Computed values

| compound | space group | theory | remark | mixing energy relative to ZrTiAs and ZrVAs in the I4/mmm structure [meV atom⁻¹] |
|---|---|---|---|---|
| Zr₂TiVAs₂ | Immm | LDA | doubtful: it includes the strain energy of another functional's geometry | -11.98 |